Calculated properties

[HSE06 hybrid DFT] interstitial O near the interfaces of the Hf0.5Zr0.5O2/SiO2 stack on Si(001), 0.2 Å into the amorphous SiO2 from interface 3, the second interface of SiO2 with Hf0.5Zr0.5O2, bonded to 1 Hf + 2 Si at charge -2, Fermi level at the VBM of Si, against O2 molecules (remark: one site in one model; not checked against measurements): formation energy of the defect with charge q = -2 = -1.60 eV
[rev-vdW-DF2] bilayer of GaSe-type Ga2SSe (Se-Ga-Ga-S from the bottom) on GaSe in AbbA CaaC stacking, sites lettered from the bottom, anions in capitals, strained to a common lattice (remark: not checked against measurements): calculated energy band gap = 1.48 eV
[LAK on r2SCAN geometries] amorphous In-Ga oxide (In:Ga = 1:5), O atom (bonded to 1 In and 2 Ga; 3.89 Å from the defect) at interstitial H (charge +1; as a hydroxyl; nearest metals Ga at 2.4 Å, In at 2.6 Å, Ga at 2.7 Å, Ga at 2.9 Å and Ga at 3.0 Å) (remark: such values missed their lab check; a learned potential made the glass): ¹⁷O quadrupole coupling C_Q (eQV_zz/h) = 5.39 MHz
[r2SCAN meta-GGA] W (space group Pm-3n), interstitial chlorine atom, most stable site, Cl next to 5 W: energy quantum of the softest of the three localised chlorine vibrations with the host held fixed = 52 meV, Cl LVM energy (middle of 3 modes, fixed host) = 57 meV, highest Cl vibrational frequency ħω in the rigid-lattice approximation = 57 meV
[LAK on r2SCAN geometries] amorphous multicomponent oxide with In, Ga and Zn cations in a mole ratio of 10:1:1, O atom (bonded to 3 In; 3.98 Å from the defect) at an O vacancy holding one H (charge +1; as H on metal; the missing O was bonded to 3 In and 1 Zn; nearest metals In at 2.2 Å, In at 2.3 Å, Zn at 2.7 Å, In at 2.7 Å and Zn at 3.6 Å) (remark: such values missed their lab check; a learned potential made the glass): ¹⁷O quadrupole coupling C_Q (eQV_zz/h) = 4.14 MHz
[r2SCAN+rVV10] α-cristobalite SiO2(101) surface with 4.9 single silanol groups per nm², band of the antisymmetric C-H stretch of CH3 bonded to N (the lower in wavenumber of 2 such; 2 modes per cell) at the reacting site after the step Al-O-H* + Hf(NMe2)4 → Al-O-Hf(NMe2)3* + HNMe2 (earlier: AlMe3 monomer binds at O-H and loses Me as CH4, then H2O replaces the grafted group's Me with OH, releasing CH4 (twice)), 1.6 nm² cell (remark: such values missed their lab check in r2SCAN+rVV10; the product may have lower forms): lowest harmonic normal-mode frequency within the band = 2969 cm⁻¹, highest harmonic normal-mode frequency within the band = 2980 cm⁻¹
[r2SCAN-D4//ωB97X-D3(BJ)] gaseous Ti(NCO)(NMe2)3, name: tris(dimethylamido)(isocyanato)titanium (remark: not checked against measurements): vertical IP = 7.67 eV, AIE = 7.07 eV, adiabatic electron affinity EA_ad = 0.54 eV, vertical photodetachment energy of the anion = 1.09 eV
[PBEsol on HSE06 geometries] β-Ga2O3 (space group C2/m), S on O's site next to a vacancy of Ga, charge 0, spin 1/2, on the Ga site with 4 O at a mean 1.84 Å and the O site with 3 Ga at a mean 1.87 Å, about C1 symmetry, nucleus: O with 3 Ga at 1.83 to 1.99 Å, 3.14 Å from the atom with the most spin (remark: a lower, rearranged state exists): ¹⁷O hyperfine coupling (A_xx + A_yy + A_zz)/3 = -4.20 MHz, ¹⁷O anisotropic hfi parameter (A∥ − a)/2 = -4.46 MHz, e²qQ/h for ¹⁷O = 5.07 MHz, net spin within the atom's Voronoi cell = 0.028 electrons
[HSE06-D3(BJ)//r2SCAN+rVV10] otherwise uncovered (10-10) surface of GaN, reaction N2H4(g) + Cl* → N2H3* + HCl(g) (exchange with a surface group; the molecule's H atom bonds to the surface group's Cl atom, and the rest of the molecule stays on the surface) at a surface Ga atom, a neighbouring N bears H, 1.32 nm² cell (remark: not checked against measurements): binding energy before reaction (negative if bound) = -2.29 eV, E(separated products) − E(separated reactants) = 0.54 eV
[HSE06 + one-dimensional multiphonon theory] diamond cubic Si, pair made of an interstitial lithium atom and a gold substitutional, net spin 2 μB at charge 0 and 1 μB at charge -1 (remark: the spin is unsure; the carrier changes its orbital on the way; from an extrapolated curve; other routes probably dominate; such values missed their lab check badly, and real capture can be far faster): σ_p(T = 300 K) for direct multiphonon capture of a hole at a defect of charge -1 = 3.7e-24 cm², σ_p(T = 450 K) for direct multiphonon capture of a hole at a defect of charge -1 = 9.7e-22 cm², direct multiphonon rate coefficient for hole capture at T = 300 K into the defect with initial charge q = -1 = 5.7e-17 cm³/s
[r2SCAN + T-matrix and Boltzmann transport] 4H-CSi, substitutional yttrium on the silicon site, 4H polytype, quasi-cubic (k) Si site, neutral, 1 unpaired electron, averaged over directions (remark: this method missed its lab check; leaves out scattering by the defect's spin or reorientation; rough, as it's largely extrapolated to long waves; rough, as its electronic state depends on the k-points): κ_ph (T = 300 K, n_def = 1 × 10²¹ cm⁻³) = 43.8 W/mK
[LAK with a full core hole on r2SCAN geometries] amorphous multicomponent oxide with In, Ga and Zn cations in a mole ratio of 1:3:2, O atom (neighbours Ga at 1.89 Å (which has 4 O), Zn at 1.93 Å (3 O), Ga at 1.96 Å (5 O); 2.99 Å from the defect) at an O vacancy (charge 0; the missing O was bonded to 2 Ga and 1 Zn; nearest metals Ga at 1.5 Å, Ga at 1.6 Å, Zn at 1.9 Å, Ga at 3.5 Å and Zn at 3.5 Å), 1 eV broadening, energy scale calibrated to ZnO's measured peak (remark: not checked against measurements; a learned potential made the glass): O K-edge XAS peak cross-section (1st of 4 peaks) = 1.18 Mb, peak absorption cross section at the oxygen K edge (2nd peak out of 4) = 0.94 Mb, photoabsorption cross-section σ at the 3rd of 4 O K-edge peaks = 0.70 Mb, O K-edge XAS intensity at the top of peak 4 of 4 (as a cross section) = 0.40 Mb